Computed values

Cr5 K1 Se8 [C2/m, monoclinic]; r2SCAN+rVV10; largest atomic spin magnetic moment: 3.067 Bohr magnetons
Cd1 Cl6 Na2 Sn1 [R3, rhombohedral], neutral tin on the sodium site (site 2 of 2), 30 atoms/cell; MS0 (remark: doubtful: the cell may not be fully relaxed); largest atomic spin magnetic moment: 0.283 Bohr magnetons
F6 Ge1 K2 Mn1 [R-3, rhombohedral], (10-10)-oriented surface, 3.5 Å thick layer; HSE06; largest atomic spin magnetic moment: 4.094 Bohr magnetons
Ba1 Ca1 Mn1 Te3 [Cmcm, orthorhombic]; r2SCAN (remark: not the ground state); largest atomic spin magnetic moment: 4.457 Bohr magnetons
3R-gallium(II) selenide, rhenium on the selenium site (site 2 of 2), substituted fraction x = 1/14; rVV10 (remark: doubtful: differences from other cells or methods may come from unequal k-meshes, smearings or other settings); largest atomic spin magnetic moment: 1.970 Bohr magnetons
Mo1 Se6 V1 W1 [Cm, monoclinic], atomically thin sheet, 1-layer-thick film; rVV10; largest atomic spin magnetic moment: 0.737 Bohr magnetons
Fe1 La1 O6 Sn1 Sr1 [Pc, monoclinic]; EV93 (remark: not the ground state); largest atomic spin magnetic moment: 4.025 Bohr magnetons
Na1 O2 Pr1 [I4_1/amd, tetragonal]; PBEsol; largest atomic spin magnetic moment: 1.879 Bohr magnetons
Mg2PbMnO6 [R3]; DD-RSH-CAM; largest atomic spin magnetic moment: 3.305 Bohr magnetons
Co1 Cu1 P2 Sr2 [P-6m2, hexagonal]; PBEsol (remark: doubtful); largest atomic spin magnetic moment: 0.140 Bohr magnetons
Cu1 O6 Pt1 Sr3 [C2/c, monoclinic]; PBEsol (remark: not the ground state); largest atomic spin magnetic moment: 0.556 Bohr magnetons
Cr1 Mg2 S8 Y3 [R-3m, rhombohedral], arsenic on the sulfur site (next to 1 Mg and 3 Y), substituted fraction x = 1/16; r2SCAN; largest atomic spin magnetic moment: 2.980 Bohr magnetons